An In atom (bonded to 5 O; 2.79 Å from the defect) at interstitial H (charge -1; as a hydroxyl; nearest metals In at 2.7 Å, In at 2.7 Å, In at 2.7 Å, In at 2.8 Å and Ga at 3.1 Å) in amorphous oxide with a metal composition of In:Ga:Zn = 3:1:1 was studied in r2SCAN (remark: such values missed their lab check, which had only other elements; a learned potential made the glass; metals trap two of the electrons, and in HSE06 such forms are almost never as stable as charge +1; includes a lasting rearrangement of the glass; the sign means little, as η is near 1), where its QCC C_Q for In-115 equals -115 MHz and its η (EFG) equals 0.97.
Within LAK on r2SCAN geometries, an In atom (bonded to 5 O at 2.02 to 2.51 Å) in amorphous oxide with a metal composition of In:Ga:Zn = 2:3:1 (quenched, defect-free, sample ID 4) (remark: such values missed their lab check, which had only other elements; a learned potential made the glass) is found to have a QCC C_Q for In-115 of 128 MHz.
An In atom (bonded to 5 O; to 6 O without the defect; 2.53 Å from the defect) at an O vacancy holding one H (charge +1; as H on metal; the missing O was bonded to 4 In; nearest metals In at 2.0 Å, In at 2.4 Å, In at 2.5 Å, In at 2.7 Å and Zn at 3.1 Å) in amorphous indium zinc oxide with an atomic In:Zn ratio of 5:1 was studied in HSE06 on r2SCAN geometries (remark: such values missed their lab check, which had only other elements; a learned potential made the glass), where its QCC C_Q for In-115 equals 355 MHz.
Within LAK on r2SCAN geometries, an In atom (bonded to 4 O at 2.03 to 2.20 Å) in amorphous In-Ga-Zn oxide (In:Ga:Zn = 4:1:1) (defect-free, quenched sample 6) (remark: such values missed their lab check, which had only other elements; a learned potential made the glass; the sign means little, as η is near 1) is found to have a QCC C_Q for In-115 of -297 MHz.
Within LAK on r2SCAN geometries, an In atom (bonded to 5 O and 1 H; to 6 O without the defect; 2.23 Å from the defect) at an O vacancy holding one H (charge -1; as H on metal; the missing O was bonded to 3 In and 1 Ga; nearest metals In at 2.0 Å, Ga at 2.1 Å, In at 2.2 Å, In at 2.2 Å and Zn at 3.3 Å) in amorphous oxide with a metal composition of In:Ga:Zn = 3:1:2 (remark: such values missed their lab check, which had only other elements; a learned potential made the glass; it may ionize in a larger cell; metals trap two of the electrons, and in HSE06 such forms are almost never as stable as charge +1) is found to have a QCC C_Q for In-115 of 200 MHz.
An In atom (bonded to 6 O at 2.18 to 2.36 Å) in amorphous oxide with a metal composition of In:Ga:Zn = 5:1:3 (quenched, defect-free, sample ID 6) was studied in LAK on r2SCAN geometries (remark: such values missed their lab check, which had only other elements; a learned potential made the glass), where its QCC C_Q for In-115 equals -169 MHz.
Within LAK on r2SCAN geometries, an In atom (bonded to 6 O; to 5 O without the defect; 3.89 Å from the defect) at an O vacancy with one H 2.2 Å away (charge -1; as H on metal; the missing O was bonded to 1 In, 1 Ga and 2 Zn; the metals nearest to the vacant site are Ga at 1.7 Å, Zn at 1.8 Å, Zn at 2.3 Å, In at 2.4 Å and Zn at 2.9 Å) in amorphous InGaZnO4 (cooled at 3 K/ps) (remark: such values missed their lab check, which had only other elements; a learned potential made the glass; metals trap two of the electrons, and in HSE06 such forms are almost never as stable as charge +1) is found to have a QCC C_Q for In-115 of 316 MHz.
Within HSE06 on r2SCAN geometries, an In atom (bonded to 5 O and 1 H; to 6 O without the defect; 1.90 Å from the defect) at interstitial H (charge -1; as H on metal; nearest metals Ga at 1.7 Å, In at 1.9 Å, Ga at 3.0 Å, In at 3.2 Å and In at 3.4 Å) in amorphous indium gallium oxide with an atomic In:Ga ratio of 2:1 (remark: such values missed their lab check, which had only other elements; a learned potential made the glass; the structure isn't a minimum in HSE06; usually not the lowest form at this charge) is found to have a QCC C_Q for In-115 of -181 MHz.